First-principles data

rev-vdW-DF2 predicts that the band of the rock of SiH2 bonded to two Si (mixed with the rock of GeH2 bonded to two Si; one mode per cell) at the reacting site before the step H* + H* → H2(g) (with both atoms from the first of two neighbouring top atoms that aren't dimerised (SiH-H and GeH-H); each site atom also has an outer H) on H-covered Si(001)-2×1 (2.4 nm² cell) (remark: not checked against measurements; less sure, as it couples to atoms that were held) has an out-of-plane IR intensity per cell of 0.1 km/mol. GGA-PBEsol predicts that the band of the bend of OH bonded to Si (mixed with the Si-O stretch of OH bonded to Si; motion of the slab's own bonds; one mode per cell) at the reacting site after the step O-H* + SiCl4 → O-SiCl3* + HCl on a-SiO2 (4.1 OH/nm²) (supercell cross-section 1.5 nm²) (remark: not checked against measurements; one small patch, and a learned potential made the glass; the product may have lower forms; less sure, as it couples to atoms that were held; rough, from few k-points) has an infrared band strength per cell, summed over the two in-plane axes of 26 km/mol. rev-vdW-DF2 gives the band of the Si-O stretch of OH bonded to Si (mixed with the antisymmetric Si-N stretch of NH bonded to two Si; motion of the slab's own bonds; 15 modes per cell) on β-Si3N4(0001) with OH and NH coverages of 6.0 and 6.0 nm⁻² (supercell cross-section 1.5 nm²) (remark: not checked against measurements) an out-of-plane IR intensity per cell of 270 km/mol. GGA-PBEsol predicts that the band of the Ge-H stretch of GeH bonded to three Ge (3 modes per cell) at the reacting site after the step H2S(g) → SH* + H* (at two bonded surface atoms (bare Ge and bare Ge)) on otherwise H-covered Ge(110) (1.4 nm² cell) (remark: not checked against measurements; the product may have lower forms) has an out-of-plane IR intensity per cell of 28 km/mol. r²SCAN+rVV10 predicts that the band of the O-C stretch of CH3 bonded to O (mixed with the skeletal bend at Ru bonded to O and 9 Ru; one mode per cell) at the reacting site before the step OMe* + H* → MeOH (earlier: MeOH dissociates at a bond to H) on uncovered (0001) face of ruthenium (supercell cross-section 1.0 nm²) (remark: not checked against measurements) has an out-of-plane IR intensity per cell of 58 km/mol. GGA-PBEsol predicts that the band of the O-H stretch of OH bonded to two Al (the higher in wavenumber of 2 such; 3 modes per cell) at the reacting site before the step O-H* + SiMe3Cl → O-SiMe3* + HCl on hydroxyl-covered (0001) face of alpha-Al2O3 with 15.3 bridged OH groups/nm² (supercell cross-section 1.4 nm²) (remark: not checked against measurements; rough, from few k-points) has an infrared band strength per cell, summed over the two in-plane axes of 14 km/mol. GGA-PBEsol predicts that the band of the O-H stretch of OH bonded to two Zr (5 modes per cell) at the reacting site before the step O-H* + HfCl4 → O-HfCl3* + HCl on hydroxylated m-ZrO2(-111) with 4.5 bridging OH/nm² (supercell cross-section 1.3 nm²) (remark: not checked against measurements) has an out-of-plane IR intensity per cell of 29 km/mol. GGA-PBEsol gives the band of the bend of OH bonded to two Hf (the 2nd highest in wavenumber of 4 such; one mode per cell) at the reacting site before the step (O)2HfCl2* + H2O → (O)2HfCl(OH)* + HCl (earlier: HfCl4 binds at O-H and loses Cl as HCl, then the grafted group loses Cl as HCl to another O-H) on hydroxylated monoclinic HfO2(-111) slab carrying 2.3 bridging and 2.3 terminal OH groups per square nanometer (supercell cross-section 1.3 nm²) (remark: not checked against measurements; rough, from few k-points) an infrared band strength per cell, summed over the two in-plane axes of 85 km/mol.